DFT results

cubic Al3Si [Pm-3m, cubic], (111) surface; DFT-r2SCAN; E_vac − EF: 4.09 eV
tetragonal Zr4VNi4P4 [I4/m, tetragonal]; DFT-r2SCAN; B0: 187 GPa
triclinic W11Al4 [P-1, triclinic]; DFT-r2SCAN; modulus of elasticity in shear: 114 GPa; Young's modulus (Y): 297 GPa
M-YTaO4 [C2/c, monoclinic]; DFT-r2SCAN; εs: 18.7
wurtsalt ZnZrN2, neutral vacancy on the nitrogen sublattice, μ_N at the N-rich limit; DFT-r2SCAN; E_form: 3.27 eV
schafarzikite-type MgSb2O4; an optimally tuned hybrid (PBE-based); tuned short-range exact-exchange admixture: 27.3 %; Wannier function spread (tuning orbital): 1.04 Å²
cubic Tl3TaSe4 [I-43m, cubic]; r2SCAN, without spin-orbit coupling, over all directions; effective mass of electrons: 1.00 mₑ
cubic Mg3ZnTe4 [P-43m, cubic]; r2SCAN with spin-orbit coupling; ΔSO (r2SCAN+SOC): 0.835 eV; valence-band-edge spin splitting calculated with r²SCAN: 0.000 meV; conduction-band-edge spin splitting calculated with r²SCAN: 0.000 meV; r2SCAN k-linear spin-splitting coefficient at the CBM: 0.00 eV Å; Rashba character of the spin texture around the conduction band minimum in r²SCAN: 0.00 %